First-principles data

According to r2SCAN+rVV10, Li3PdSi (P213) has an E_f of -0.48 eV per atom.